According to hybrid DFT (HSE06), Cu_Y in monoclinic YAl3N4 in Cm (chemically ordered alloy) has a nearest-neighbour Cu–N distance, charge state +4 of 1.85 angstrom, a distance of the Cu atom from the lattice site, charge +4 of 1.08 angstrom, a nearest-neighbour Cu–N distance, charge state +2 of 1.91 angstrom, a distance of the Cu atom from the lattice site, charge +2 of 0.55 angstrom, a nearest-neighbour Cu–N distance, charge state 0 of 1.94 angstrom and a distance of the Cu atom from the lattice site, charge 0 of 0.06 angstrom.